{"formula": "BaAuGe", "sg": "P213", "xc": "r²SCAN", "bulk elastic modulus [GPa]": 56}
{"formula": "V2Ru3Ir3", "sg": "Pm", "xc": "r²SCAN", "bulk elastic modulus [GPa]": 321}
{"formula": "ordered Sr0.5Ca0.5Si2", "sg": "P-3m1", "xc": "r²SCAN", "bulk elastic modulus [GPa]": 62}
{"formula": "Sr6In5Ga", "sg": "Cmmm", "xc": "r²SCAN", "bulk elastic modulus [GPa]": 31}
{"formula": "BiRhO3", "sg": "Cmcm", "xc": "r²SCAN", "bulk elastic modulus [GPa]": 152}
{"formula": "Cs2Mg(SeO4)2·6H2O", "sg": "P21/c", "xc": "r²SCAN", "bulk elastic modulus [GPa]": 24}
{"formula": "Na5MnS4", "sg": "Pmmn", "xc": "r²SCAN", "bulk elastic modulus [GPa]": 30}
{"formula": "RbAu(SeO4)2", "sg": "C2/m", "xc": "r²SCAN", "bulk elastic modulus [GPa]": 25}
{"formula": "LaYAu2", "sg": "Amm2", "xc": "r²SCAN", "bulk elastic modulus [GPa]": 79}
{"formula": "ScHfTi2As2", "sg": "I4mm", "xc": "r²SCAN", "bulk elastic modulus [GPa]": 131}
{"formula": "tin sesquiselenide (Sn2Se3)", "sg": "R-3c", "xc": "r²SCAN+rVV10", "bulk elastic modulus [GPa]": 56}
{"formula": "YbMg2Cu9", "sg": "P63/mmc", "xc": "r²SCAN", "bulk elastic modulus [GPa]": 108}